decomposition of surface-bound CH₃NC(CH₃)O to surface-bound CH₃C(O)NCH₂ and hydrogen adatom on Ir(111) by rev-vdW-DF2 => TS C···H distance (bond cleavage) 1.49 Å, abs(ν_imag) at the TS, rigid slab 753 1/cm, net Bader charge of the adsorbate at the transition state -0.31 e, ZPE correction to the forward barrier -0.15 eV